First-principles data

* Mg2Zn2S3Te (R3m), +1.5% biaxial strain parallel to (0001): SevenNet-l3i5 (machine-learned potential) average volume per atom 24 Å3/atom